[r²SCAN] Mg/O co-doped cubic GaN (10^16.2 cm⁻³ Mg, 10^16.4 cm⁻³ O) annealed at 975 °C after growth at 1020 °C, anion share 1 and a hydrogen pressure of 10^−2 bar (remark: hydrogen from H2 or its compound with the anion, whichever gives it the lower chemical potential): EF at room temperature = 1.78 eV, acceptor energy level = 0.127 eV